Calculated properties

Formula & Space group & System & Theory & Remark & Computed energy gap [eV] & observed \\
\hline
Pd4Se & P-421c, No. 114 & +0.5% axial strain in the [001] direction & GGA-PBE & - & 0.00 & unstrained Pd4Se (P-421c): band gap 0 eV (a metal, no gap) \\
rock-salt ZrN & Fm-3m & +3% biaxial strain in the (001) plane & revPBE+SOC & - & 0.00 & unstrained ZrN (NaCl type, Fm-3m): band gap 0 eV (a metal, no gap) \\
MoWRe2O12 & P4mm, No. 99 & biaxially strained by +0.8% in the (001) plane & GGA-PBEsol & - & 0.00 & - \\
ZrSi2N4 & Pm, No. 6 & -3.6% axial strain in the [010] direction & PBE0@PBE & - & 3.76 & - \\
ordered Si0.5Ge0.5 & C2/c, No. 15 & at a pressure of 2 GPa & GFN1-xTB (tight binding) & - & 0.26 & Si0.5Ge0.5 (alloy, amorphous): optical gap 1.45 eV (film, hydrogenated a-Si,Ge:H, about 50 at.% Ge, glow discharge, Tauc plot) \\
Ge5Si3 & Cm & +1% biaxial strain in the (001) plane & HSE06@PBE & - & 0.65 & - \\
KLaPt2Sb2 & Pmm2 & - & GGA-PBE & - & 0.00 & - \\
PbZnSe2 & P3m1 & at 4 GPa & PBE0@PBE & - & 1.49 & - \\
In2ZnGeO6 & R-3, No. 148 & - & LDA & - & 1.06 & - \\
ThAg2N2 & P-3, No. 147 & at a pressure of 6 GPa & WC & - & 0.50 & - \\
Al2YScO6 & P-3m1, No. 164 & biaxially strained by -2% in the (0001) plane & LDA & - & 3.87 & - \\
Sn2NiPtTi2 & R3m, No. 160 & at the lattice parameters of Zr2PtNiSn2 & GGA-PBE & - & 0.58 & - \\
ordered Zr0.25Ti0.75Se2 & P-4m2, No. 115 & biaxially strained by +2% in the (100) plane & GGA-PBEsol & - & 0.00 & - \\
Pb2SnSr & P4/mmm, No. 123 & at a pressure of 1 GPa & PBE+D3(BJ) & - & 0.00 & - \\
Sc4CdSnC2 & P-6m2 & - & TPSS & - & 0.00 & - \\
Al2TeSe & - & sheet & HSE06@PBE & - & 2.34 & - \\
ordered Mg0.5Zn0.5O & P3m1, No. 156 & biaxially strained by +1.5% in the (11-20) plane & HSE06@PBE & - & 3.34 & Mg0.5Zn0.5O (alloy): band gap 4.5 eV (film, metastable solid solution) \\
CoAg & P63/mmc & on the lattice of CoPd & GGA-PBE & - & 0.00 & - \\
WAsBr & - & sheet, +0.5% in-plane biaxial strain & rev-vdW-DF2 & - & 0.82 & - \\
ZrSiC2 & P63mc, No. 186 & - & HSE06@PBE & - & 1.60 & - \\
ilmenite BiNaO3 & R-3, No. 148 & at a pressure of 1.5 GPa & HSE06@PBE & - & 2.47 & BiNaO3 (R-3) at ambient pressure: band gap 2.53 eV \\
PtSn3Se8 & C2/m, No. 12 & - & HSE06@PBE & - & 0.88 & - \\
Al2O3 & R3m, No. 160 & biaxially strained by +0.75% in the (0001) plane & GW (G0W0 from PBE) & - & 6.52 & unstrained Al2O3 (phase not stated): band gap 8.8 eV (direct) \\
MnFe & P4/mmm, No. 123 & - & GGA-PBE & doubtful & 0.00 & - \\